| formula | symmetry | system | functional | remark | ε(5+/4+) − E_v [eV] | E_c − ε(5+/4+) [eV] |
|---|---|---|---|---|---|---|
| HfO2 | Pca21 | interstitial Fe | HSE06 | a lower state may be missing; less sure for a partly filled d or f shell; a charge may not be stable; an unsure finite-size correction; the carriers may be the host's own; the host's gap may be too narrow; this method missed its lab check | 0.11 | 5.98 |